First-principles data

GGA-PBEsol run on CsRbAg6TeS3 (Cm) finished: incompressibility = 13 GPa
GGA-PBEsol run on Zn2CuBa (No. 166), (11-20) surface, 4.3 Å thin film finished: density of electronic states g(E) within roughly 0.2 eV on either side of the Fermi level = 0.789 states/eV per atom
HSE run on Ni4Pt4CoFe (No. 99), (1 1 0) surface, 5.6 Å thin film finished: magnetic moment = 1.14 μB per atom
HSE12s run on GaAl5AgSr (No. 99) finished: theoretical electronic band gap = 0.00 eV
HSE run on HfBa2S4 (No. 11) finished: theoretical max. energy gap near EF = 3.474 eV, theoretical E_LUMO − E_HOMO = 3.474 eV
HISS run on AgNi2La2 (No. 127) finished: theoretical electronic band gap = 0.00 eV
r²SCAN run on PtRh2YB (No. 10) finished: a-axis lattice constant = 4.192 Å, b lattice parameter = 4.217 Å, unit-cell parameter c = 4.217 Å
r²SCAN run on Ca4YSe5 (I4/mmm), (110) surface, 11.6 Å film finished: density of electronic states g(E) within roughly 0.2 eV on either side of the Fermi level = 0.172 states/eV per atom
HSE run on In2Au4Sb (No. 166), (10-11) surface, 9.3 Å thin film (remark: doubtful: it includes the strain energy of another functional's geometry) finished: E_surf = 0.35 J/m²
r²SCAN run on ordered SrS0.8Se0.2 (No. 12), (1 0 0) surface, 6.1 Å thin film finished: E_surf = 1.25 J/m²
optB86b-vdW run on ordered Si0.5Ge0.25Sn0.25 (No. 42), (1 1 0) surface, hydrogen-terminated film, 13.0 Å thick finished: theoretical electronic band gap = 0.47 eV
HSE run on MgCd2ZnS4 (P-42m) finished: volume = 23.3 Å³ per atom
r²SCAN run on Al3IrSc4 (No. 47), neutral Ir(Sc) (next to 4 Al, 4 Ir and 6 Sc), 32 atoms per supercell finished: mean outward relaxation of the nearest neighbours around the defect = -0.059 Å, maximum atomic displacement in the host lattice = 0.201 Å
GGA-PBEsol run on BaRuV2O8 (P-3m1) finished: magnetic moment = 0.17 μB per atom
OFR2 run on CuZnBa4H12 (No. 65) finished: density of electronic states g(E) within roughly 0.4 eV on either side of the Fermi level = 0.132 states/eV per atom
HSE run on FePt2Zn (P4/mmm), (110) surface, 3.9 Å film finished: density of electronic states g(E) within roughly 0.2 eV on either side of the Fermi level = 0.337 states/eV per atom, largest atomic spin magnetic moment = 3.517 Bohr magnetons
r²SCAN run on NiMg2S4 (No. 74) finished: volume = 18.9 Å³ per atom
r2SCAN+D3(BJ) run on Zr3SSe3Te2 (No. 156), Sc(Zr) (site 3 of 3), substitution level 1/12 finished: a-axis lattice constant = 3.824 Å, unit-cell parameter c = 18.73 Å, average of the 6 shortest interatomic distances from the doping site = 2.656 Å, ΔV_atom/V_atom = -1.641 %
WC run on Ta2NbWRu2 (Cmmm) finished: theoretical electronic band gap = 0.00 eV
HSE run on ScPdIn2 (C2/m), Pb substituting for In (12-fold site), 1 in 16 finished: density of electronic states g(E) within roughly 0.4 eV on either side of the Fermi level = 0.455 states/eV per atom
r²SCAN run on AlGaInN3 (No. 186), neutral V(N) (next to 1 Ga and 3 In), 48 atoms per supercell, pure elements as reference finished: energy of formation = 1.72 eV
r2SCAN+D3(BJ) run on SnLiRbCl6 (No. 149), (11-20) surface, 9.7 Å thin film finished: E_surf = 0.33 J/m²
N12-SX run on Al2O3 (Pbcn), Ni substituting for Al, 1 in 16 finished: theoretical max. energy gap near EF = 3.181 eV, theoretical E_LUMO − E_HOMO = 2.923 eV, net spin magnetisation per cell = 1 Bohr magnetons, largest atomic spin magnetic moment = 0.780 Bohr magnetons; vs experiment: undoped Al2O3 (phase not stated): band gap 8.8 eV
WC run on SnPb5Te6 (No. 12), (0 1 0) surface, 13.6 Å thin film finished: ionization energy = 4.43 eV